{"compound": "amorphous SiO2 with 4.1 OH per 100 Å² of surface", "system": "reaction O-H* + MoCl5 → O-MoCl4* + HCl at a full inhibitor layer of trimethoxy(propyl)silane (bound by Si(nPr)(OMe)3 + H* → SiC5H13O2* + CH4O; 2.8 per nm²), A = 1.45 nm² per cell", "method": "r2SCAN+rVV10", "remark": "one patch of a glass that a learned potential made; the slab has a lower form", "q_B(reacting O, TS) from Bader charge analysis [e]": -1.39, "q_B(reacting H, TS) from Bader charge analysis [e]": 0.49, "q_B(reacting Mo, TS) from Bader charge analysis [e]": 2.18, "q_B(reacting Cl, TS) from Bader charge analysis [e]": -0.42}